First-principles data

formula & symmetry & method & G [GPa] & Young's modulus (Y) [GPa] & Poisson ratio & density ρ [g/cm^3] & bulk modulus [GPa] & A$_U$ \\
\hline
VAl$_5$ & P6$_3$22 & DFT-r2SCAN & 73.2 & 178 & 0.22 & 3.41 & 104 & 0.05 \\
Gd2YN3 & P-3m1 & DFT-r2SCAN & 119 & 286 & 0.21 & 8.14 & 163 & 0.00 \\
CaMnF$_5$ & C2/c & r2SCAN+U & 26.5 & 71.0 & 0.34 & 3.11 & 74.6 & 5.0 \\
Sc$_2$Ir$_5$P$_2$ & P4/mmm & DFT-r2SCAN & 126 & 321 & 0.27 & 13.7 & 234 & 0.04 \\
PtAu$_8$ & I4/mmm & DFT-r2SCAN & 26.5 & 75.5 & 0.42 & 19 & 166 & 0.85 \\
Nb$_4$GaGe & P4/mcc & DFT-r2SCAN & 99.0 & 252 & 0.27 & 8.35 & 184 & 0.34 \\
SrAuSn2 & P21/m & DFT-r2SCAN & 24.2 & 63.4 & 0.31 & 7.88 & 53.3 & 0.53 \\
KBrCl & C2/m & r2SCAN+rVV10 & 6.5 & 17.1 & 0.31 & 2.61 & 14.9 & 5.5 \\